Computed values

* gas-phase dissociative ionization e⁻ + CrO2H(NMe2) → CrO2(NMe2) + H⁺ + 2 e⁻: B2GP-PLYP-D3(BJ)//ωB97X-D3(BJ) (remark: not checked against measurements; the double hybrid and the other functionals disagree; spin-contaminated) thermodynamic threshold energy at 0 K 17.64 eV